Simulation summary

DFT-r2SCAN run on polar orthorhombic (Pca21) Hf0.5Zr0.5O2 with S on 6.25% of the anion sites, stress-free, one quasi-random Hf16Zr16O60S4 cell, uniform polarization reversal with oxygen crossing the cation planes, through Pbcm (remark: the same calculation in r2SCAN+rVV10 missed its lab check; real films switch at far lower fields) finished: intrinsic coercive field from the path's steepest slope (forward) = 9.0 MV/cm, intrinsic coercive field from the path's steepest slope (backward) = 9.1 MV/cm
r2SCAN+rVV10 run on free-standing (001) slab of polar orthorhombic (Pca21) ZrO₂ with 6 cation layers, polarization along c, 1×2 surface cell, positive and negative polar surfaces bearing 2 OH⁻ and 2 H⁺ respectively, Lu-doped (2 on Zr sites, with 1 O vacancy, per 53 Å² cell), dopants in the surface cation layer on the positive side (remark: not checked against measurements; sensitive to the arrangement of H) finished: change on doping in the vacuum-level step (polarization's positive face minus polarization's negative face) = 0.59 eV
DFT-PBEsol run on zinc blende GaN with Mg on 25% of the cation sites and W on 8.33% of the cation sites, stress-free, one quasi-random Ga32Mg12W4N48 cell (remark: not checked against measurements) finished: lattice constant a = 4.576 Å
transition-state theory on HSE06-D3(BJ)//r2SCAN+rVV10 run on (0001) surface of α-Al₂O₃, hydroxylated with 15.3 bridging OH per nm², reaction O-BCl2* + H2O → O-BCl(OH)* + HCl (co-reactant's ligand exchange; following O-H* + BCl3 → O-BCl2* + HCl; the grafted B is bonded to one O of the surface), cell area 1.37 nm² (remark: r2SCAN+rVV10 missed its lab check on barriers; a lower path may exist) finished: log10 of the rate constant of crossing the barrier in s⁻¹ (from the adsorbed state, 300 °C) = 7.5, log10 of the rate constant of crossing the barrier in s⁻¹ (from the adsorbed state, 400 °C) = 8.1
r2SCAN+rVV10 run on AlN(10-10) facet whose top Al atoms each carry one NH₂ and whose top N atoms each carry one H, etch step *Al + *NH2 + HBr(g) → *Al-Br + NH3(g) (HBr turning NH2 into NH3; once the site has reacted with 1 HBr), cell area 0.93 nm² (remark: the surface itself has a lower, rearranged form) finished: highest occupied level of the slab (after the step, with any gaseous product gone, relative to vacuum) = -5.29 eV, lowest unoccupied level of the slab (after the step, with any gaseous product gone, relative to vacuum) = -1.48 eV
LAK on r2SCAN geometries run on a-Ga-Zn-O (cation ratio Ga:Zn = 1:1), O atom (bonded to 1 Ga and 2 Zn; 2.72 Å from the defect) at an O vacancy holding one H (charge -1; as H on metal; the missing O was bonded to 2 Ga and 1 Zn; nearest metals Ga at 1.8 Å, Ga at 1.8 Å, Zn at 2.4 Å, Zn at 3.0 Å and Zn at 3.3 Å) (remark: such values missed their lab check; a learned potential made the glass; metals trap two of the electrons) finished: quadrupole coupling C_Q of ¹⁷O = 4.83 MHz
DFT-HSE06 run on rhombohedral BaTiO₃, Moᵢ (remark: a lower state may be missing; less sure for a partly filled d or f shell; an unsure finite-size correction; a charge may not be stable; the host's gap is unsure; the guest may have taken a host atom's site; this method missed its lab check) finished: transition level above valence band (+6/+5) = 2.11 eV, transition level below conduction band (+6/+5) = 2.04 eV
ωB97M-V/SMD//B3LYP-D4 run on hydrolytic splitting of the Ge–Ge bond of the Ge model cluster GeH(OH)₂-GeH₃ in water with the help of NH₃, 3 added explicit waters, c(etchant) = 1 mol/L, along the associative path (remark: this method missed its lab check) finished: electronic energy of the product complex relative to the separated reactants = -40.6 kJ/mol
DFT-HSE06 run on ZrSiO₄ (space group I4₁/amd, No. 141), F_O–V_O pair, charge 0, spin 1/2, about Cs symmetry, nucleus: F with 2 Zr at 2.09 to 2.28 Å and 1 Si at 2.33 Å, part of the defect, 2.33 Å from the atom with the most spin (remark: this charge is never the stable one) finished: net spin on the atom (in its Voronoi cell) = 0.056 electrons, net s spin on the atom (in its PAW sphere) = 0.004 electrons, net p spin on the atom (in its PAW sphere) = 0.018 electrons
DD-PBE0 on HSE06 geometries run on 4H-SiC, Cd_Si, 4H polytype, charge 0, spin 1, on the hexagonal site of Si, about Cs symmetry, nucleus: Si with 4 C at 1.86 to 1.89 Å, 1.86 Å from the atom with the most spin finished: net spin on the atom (in its Voronoi cell) = 0.010 electrons
optB88-vdW//rev-vdW-DF2 run on the reaction CHCF* → CCF* + H* on Ir(100) (remark: the same calculation in rev-vdW-DF2 missed its lab check) finished: activation barrier from the adsorbed reactant = 1.21 eV, energy of the transition state relative to the gas-phase reactant = -3.09 eV
PBEsol on HSE06 geometries run on hexagonal La₂O₃, vanadium dopant on a lanthanum site, charge 0, spin 1, about C3v symmetry, nucleus: O with 5 La at 2.43 to 2.80 Å, 3.46 Å from the atom with the most spin, mean of 3 alike finished: isotropic ¹⁷O hyperfine coupling a = -0.79 MHz, axial ¹⁷O hyperfine coupling b (A∥ = a + 2b) = -0.26 MHz, quadrupole coupling eQVzz/h of ¹⁷O = 1.07 MHz, net spin on the atom (in its Voronoi cell) = 0.003 electrons
PBEsol on rescaled r2SCAN geometries run on MoSi2 (space group I4/mmm), free-standing 0.59 nm thick (101) film, 6 atomic layers, both faces Si-terminated and cut 0.99 Å above the next Mo layer, with 7.4 N atoms/nm² adsorbed in an ordered layer on the top face (remark: not checked against measurements; partly reconstructed from the ideal cut) finished: adsorption energy per N atom (against ½ N2, negative if bound, without zero-point energy) = -0.69 eV
DFT-PBEsol run on HfO₂:La (Pca2₁, 6.25% cation-site substitution, 1.56% of O sites vacant for charge balance), (111) film, -1% biaxial strain, one Hf₃₀La₂O₆₃ SQS, lowest-barrier unconstrained switching path found, 32 f.u. (remark: not checked against measurements) finished: switching barrier = 38.9 meV per formula unit
HSE06 on r2SCAN+rVV10 geometries run on polar Pca2₁ HfO₂ with cation-site fractions of 6.25% Y and 6.25% V, zero stress, one Hf₂₈Y₂V₂O₆₄ SQS supercell, coherent switching path through the t-phase (remark: the tetragonal structure is distorted) finished: computed band gap (at the transition state) = 3.5 eV
G₀W₀@r2SCAN + r2SCAN+rVV10 relaxation energies run on gallium aluminum antimonide (GaAlSb₂) (space group P-4m2, No. 115), Zr_Ga, atomically ordered alloy (remark: spin-orbit coupling matters here, and is left out; less sure for a partly filled d or f shell; not converged with the cell's size; not checked against measurements) finished: transition level above valence band (+1/0) = 0.81 eV
HSE06 on r2SCAN geometries run on a-In–Ga–Zn–O with cation ratio In:Ga:Zn = 5:1:6, In atom (bonded to 6 O; 2.81 Å from the defect) at interstitial H (charge -1; as H on metal; nearest metals In at 1.8 Å, In at 1.9 Å, In at 2.8 Å, Ga at 3.1 Å and In at 3.5 Å) (remark: such values missed their lab check, which had only other elements; a learned potential made the glass; usually not the lowest form at this charge; includes a lasting rearrangement of the glass) finished: quadrupole coupling C_Q of ¹¹⁵In = -118 MHz
vdW-DF2 run on N₂O adsorption complex on clean Al(111), 0.91 intact molecules per nm² (remark: the same calculation in r2SCAN+rVV10 missed its lab check; the slab relaxes otherwise than in r2SCAN+rVV10; at best metastable, as a reacted form is lower in r2SCAN+rVV10) finished: adsorption energy (negative if bound) = -1.50 eV
r2SCAN+rVV10 run on H-terminated Si(100)-(2×1) (one H per dimer atom), band of the C-H stretch of CH2 bonded to C and N (the 2nd highest in wavenumber of 4 such; 3 modes per cell) at the reacting site after the step Si-H* + Hf(NEt2)4 → Si-Hf(NEt2)3* + HNEt2, 1.2 nm² surface cell (remark: the product may have lower forms) finished: harmonic wavenumber of the band's lowest mode = 2941 cm-1, harmonic wavenumber of the band's highest mode = 2967 cm-1
DFT-r2SCAN run on a-In–Ga–Zn–O with cation ratio In:Ga:Zn = 1:3:6, O atom (bonded to 1 In and 3 Zn; 2.86 Å from the defect) at an O vacancy holding two H (charge +2; as one H on metal and a hydroxyl; the missing O was bonded to 4 Zn; nearest metals Zn at 1.8 Å, Zn at 2.1 Å, Zn at 2.7 Å, Zn at 2.9 Å and Ga at 3.5 Å) (remark: such values missed their lab check; a learned potential made the glass; the sign means little, as η is near 1) finished: quadrupole coupling C_Q of ¹⁷O = -1.91 MHz, field-gradient asymmetry η = 0.99
DFT-PBEsol run on a 6-atom Bi cluster on Mo(110), with half a layer of O in threefold hollows (2×1), lowest form found, unreacted with the surface (remark: the same calculation in r2SCAN+rVV10 missed its lab check; a larger cell may hold a lower, longer shape; the flat form isn't level) finished: binding energy per atom against isolated adatoms (positive if bound) = -0.13 eV, binding energy per atom against free atoms (positive if bound) = 3.14 eV, energy to split into adsorbed clusters of 4 and 2 atoms = 0.01 eV, energy to split into adsorbed clusters of 3 and 3 atoms = -0.63 eV
DFT-HSE06 run on monoclinic ZrO₂ (space group P2₁/c, No. 14), N_O–Fᵢ pair, charge -1, spin 1/2, on the O site with 3 Zr at a mean 2.09 Å, about C1 symmetry, nucleus: Zr with 6 O at 2.08 to 2.32 Å, 1 N at 2.12 Å and 1 F at 2.28 Å, 2.12 Å from the atom with the most spin (remark: this charge is never the stable one; the sign means little, as η is near 1) finished: quadrupole coupling eQVzz/h of ⁹¹Zr = 18.5 MHz, field-gradient asymmetry η = 0.94
rev-vdW-DF2 run on hydroxylated monoclinic HfO2(-111), with 2.3 terminal OH and 2.3 bridging OH per nm², band of the antisymmetric C-H stretch of CH3 bonded to Al and Hf (one mode per cell) at the reacting site after the step O-H* + AlMe3 → O-AlMe2* + CH4, 1.3 nm² cell (remark: such values missed their lab check in r2SCAN+rVV10; the product may have lower forms) finished: harmonic wavenumber = 3007 cm-1
PBE0-D3(BJ)//ωB97X-D3(BJ) run on the product complex of the gas-phase abstraction VOCl3 + CH3 → VOCl2 + CH3Cl, doublet (remark: not checked against measurements) finished: enthalpy at 298 K relative to the separated reactants = -124.8 kJ/mol